LAK on r2SCAN geometries predicts that an O atom (bonded to 2 In and 2 Zn; 3.08 Å from the defect) at an O vacancy with one H 3.5 Å away (charge -1; as H on metal; the missing O was bonded to 3 In and 1 Zn; the metals nearest to the vacant site are In at 1.9 Å, In at 2.2 Å, In at 2.2 Å, In at 2.4 Å and Zn at 2.9 Å) in In-Ga-Zn oxide (amorphous, 4:2:3 metal atomic ratio) (remark: such values missed their lab check; a learned potential made the glass; it may ionize in a larger cell; metals trap two of the electrons, and in HSE06 such forms are almost never as stable as charge +1) has a quadrupole coupling C_Q of ¹⁷O of 2.92 MHz.
DD-PBE0 on HSE06 geometries predicts that an Al_La-N_O pair in A-La2O3 (charge 0, spin 1/2, on the O site with 6 La at a mean 2.73 Å, about Cs symmetry, nucleus: O with 4 La at 2.36 to 2.48 Å, 4.75 Å from the atom with the most spin) (remark: this charge is never the stable one) has an isotropic ¹⁷O hyperfine coupling a of -8.83 MHz, an axial ¹⁷O hyperfine coupling b (A∥ = a + 2b) of -3.17 MHz, a quadrupole coupling eQVzz/h of ¹⁷O of -0.66 MHz and a net spin on the atom (in its Voronoi cell) of 0.019 electrons.